intermetallic Co5Al (P-62m, no. 189) by r2SCAN meta-GGA => nearest neighbours (Co–Al) 2.50 Å, nearest neighbours (Co–Co) 2.50 Å
ZrSBr (Pmmn, no. 59) by r2SCAN+rVV10 => nearest neighbours (Zr–S) 2.54 Å, nearest neighbours (Zr–Br) 2.73 Å
intermetallic YPdPtAg (Pmmm, no. 47) by r2SCAN meta-GGA => nearest neighbours (Pd–Ag) 2.88 Å, nearest neighbours (Y–Pt) 2.88 Å
lithium lutetium bromide (Li3LuBr6) (C2, no. 5) by r2SCAN+rVV10 => nearest neighbours (Li–Br) 2.69 Å, nearest neighbours (Lu–Br) 2.73 Å
C3H6N6O (P21/c) by r2SCAN+rVV10 => nearest neighbours (C–H) 1.08 Å, nearest neighbours (O–N) 1.22 Å, nearest neighbours (N–N) 1.29 Å, nearest neighbours (C–N) 1.32 Å
silver ruthenium chloride (Ag3RuCl7) (Cm, no. 8) by r2SCAN+rVV10 => nearest neighbours (Ru–Cl) 2.32 Å, nearest neighbours (Ag–Cl) 2.53 Å
C26H16N8O2 (P-1) by r2SCAN+rVV10 => nearest neighbours (H–N) 1.01 Å, nearest neighbours (H–O) 1.02 Å, nearest neighbours (C–H) 1.08 Å, nearest neighbours (C–N) 1.16 Å, nearest neighbours (C–O) 1.32 Å, nearest neighbours (C–C) 1.35 Å
MgV3O4F4 (Pm) by r2SCAN+U => nearest neighbours (V–O) 1.85 Å, nearest neighbours (Mg–F) 1.97 Å
intermetallic Pd7Pt5 (Cm, no. 8) by r2SCAN meta-GGA => nearest neighbours (Pd–Pd) 2.76 Å, nearest neighbours (Pt–Pt) 2.76 Å, nearest neighbours (Pd–Pt) 2.77 Å
intermetallic Sr5PtAg2 (C2/c, no. 15) by r2SCAN meta-GGA => nearest neighbours (Sr–Pt) 2.98 Å, nearest neighbours (Sr–Ag) 3.22 Å
calcium cobalt iridium boride (Ca2Co3Ir2B4) (Fmmm, no. 69) by r2SCAN meta-GGA => nearest neighbours (Co–B) 2.01 Å, nearest neighbours (Ir–B) 2.17 Å, nearest neighbours (Ca–B) 2.78 Å
niobium nickel germanide (NbNiGe2) (P4/nmm, no. 129) by r2SCAN meta-GGA => nearest neighbours (Ni–Ge) 2.37 Å, nearest neighbours (Ge–Ge) 2.59 Å, nearest neighbours (Nb–Ge) 2.73 Å
barium zinc platinum oxide (Ba2ZnPtO6) (Fm-3m, no. 225) by r2SCAN meta-GGA => nearest neighbours (Pt–O) 1.96 Å, nearest neighbours (Zn–O) 2.09 Å, nearest neighbours (Ba–O) 2.86 Å
CaMg5Rh2 (Immm) by r2SCAN meta-GGA => nearest neighbours (Mg–Rh) 2.56 Å, nearest neighbours (Ca–Rh) 3.18 Å
Tl5Se2I (I4/mcm) by r2SCAN+rVV10 => nearest neighbours (Tl–Se) 3.05 Å, nearest neighbours (Tl–I) 3.38 Å
calcium iridium platinum germanide (CaIrPtGe2) (P4/nmm, no. 129) by r2SCAN meta-GGA => nearest neighbours (Ir–Ge) 2.47 Å, nearest neighbours (Pt–Ge) 2.50 Å, nearest neighbours (Ca–Pt) 3.22 Å